Computed values

formula; space group; functional; remark; formation energy from the elements [eV per atom]
Hf2TaVSi4; Pmm2, no. 25; r²SCAN-L; doubtful: it includes the strain energy of another functional's geometry; -0.22
HfIrSn; Pnma, no. 62; PET-OMat-S (machine-learned potential); -; -0.52